DFT results

Experiment gives EuSe (Fm-3m) an ordered moment of 6.96 μB (NaCl type, for Eu, extrapolated to 0 K).
Q: What does r²SCAN give for rock-salt europium selenide?
A: The local spin moment on Eu is 6.84 Bohr magnetons.

Task: estimate the HSEsol result for cubic EuTiO₃ (europium titanate) in Pm3̄m.
Answer: local spin moment on Eu 6.80 Bohr magnetons

Q: What does r2SCAN+rVV10 give for tetragonal EuSe₂ (europium diselenide) in I4/mcm?
A: The local spin moment on Eu is 6.79 Bohr magnetons.

Q: What does BEEF-vdW give for KEuGeS4 in P21?
A: The local spin moment on Eu is 6.49 Bohr magnetons.